First-principles data

GdIr2Ga2 (space group I4/mmm, no. 139) (under uniaxial strain of +2% in the [001] direction) was studied in PET-OMat-S (machine-learned potential) (remark: without LO-TO splitting), where its highest phonon wavenumber at q = 0 (without LO–TO splitting) equals 255 cm-1.
Within HSEsol, BaSrCuO2Se (space group I4/mmm, no. 139) ((001) biaxial strain, ε = +1.5%) (remark: without LO-TO splitting) is found to have a highest phonon wavenumber at q = 0 (without LO–TO splitting) of 448 cm-1.